First-principles data

[PET-OMat-S (machine-learned potential)] SnPbGe2 (space group Cm): E_form = 0.15 eV/atom
[r2SCAN] barium orthostannate (space group I4/mmm) (remark: doubtful: it includes the strain energy of another functional's geometry): E_form = -2.58 eV/atom
[r2SCAN] Hf3Ta3C4 (space group P3m1): E_form = -0.66 eV/atom
[r2SCAN] KLaRu2O6 (space group Imm2): E_form = -1.96 eV/atom
[PET-OMat-S (machine-learned potential)] V2ZrTiN4 (space group Pmm2): E_form = -1.36 eV/atom
[optB88-vdW] TaNb2Ru9 (space group P4/mmm) (remark: doubtful: it includes the strain energy of another functional's geometry): E_form = -0.17 eV/atom
[PBE] orthorhombic sodium hydroxide, relaxed from P21/m: E_form = -1.31 eV/atom; vs expt.: formation enthalpy = -425 kJ/mol (rhombic, 298 K)
[PBEsol] Cd5Se2Te3 (space group R3m): E_form = -0.43 eV/atom
[PBE] SnSiC2 (space group Pmm2) (remark: doubtful: it includes the strain energy of another functional's geometry): E_form = 0.77 eV/atom
[r2SCAN] GaAlO3 (space group R3c): E_form = -2.73 eV/atom
[LDA] Ta2V2GeSi7 (space group Imm2) (remark: doubtful: it includes the strain energy of another functional's geometry): E_form = -0.42 eV/atom
[TPSS] Ba3Pb3Ta4S16 (space group C2/m) (remark: doubtful: it includes the strain energy of another functional's geometry): E_form = -1.08 eV/atom
[PBE] NbTiGeSi3 (space group C2): E_form = -0.49 eV/atom
[PET-OMat-S (machine-learned potential)] Hf2GeSiSe2 (space group P-4m2): E_form = -0.95 eV/atom
[PBEsol] KScNb2O6 (space group I-42m): E_form = -2.66 eV/atom
[PET-OMat-S (machine-learned potential)] TiWRu2 (space group P4/mmm): E_form = -0.27 eV/atom